AlB2-type HfB₂ (P6/mmm, hexagonal), ε_[0001] = +1.6%, uniaxial by MACE-MPA-0 (machine-learned potential) -> E_strained − E_unstrained 2.690 meV atom⁻¹, stress along the uniaxial loading direction (positive for tension) 5.231 GPa
MoPAs (Cm), +2.4% uniaxial strain along [100] by SevenNet-0 (machine-learned potential) -> E_strained − E_unstrained 3.190 meV atom⁻¹, stress along the uniaxial loading direction (positive for tension) 2.597 GPa